First-principles data

We ran r2SCAN+rVV10 on trifluorosulfonium tetrafluoroborate (space group Pnma) and found that its B 2p orbital occupancy per atom is 0.8, its VBM-referenced center of mass of the occupied B 2p partial DOS is -4.03 eV, its S 3p orbital occupancy per atom is 1.8, its VBM-referenced center of mass of the occupied S 3p partial DOS is -6.19 eV, its F 2p orbital occupancy per atom is 5.3 and its VBM-referenced center of mass of the occupied F 2p partial DOS is -2.98 eV.
We ran r2SCAN+rVV10 on IrTeSe (space group P3m1) and found that its Se 4p orbital occupancy per atom is 4.3 and its centre of gravity of the occupied Se 4p states with respect to the Fermi energy is -3.60 eV.
When Pd4ZnAl (space group Pnma) is calculated with r²SCAN, the Pd 4d orbital occupancy per atom is 9.4, the centre of gravity of the occupied Pd 4d states with respect to the Fermi energy is -2.95 eV, the Zn 3d orbital occupancy per atom is 10, the centre of gravity of the occupied Zn 3d states with respect to the Fermi energy is -7.14 eV, the Al 3p orbital occupancy per atom is 2.0 and the centre of gravity of the occupied Al 3p states with respect to the Fermi energy is -4.01 eV.
We ran r²SCAN on Mg5Ag2Ga5 (space group C2/m) and found that its ΔE_f is -0.11 eV/atom.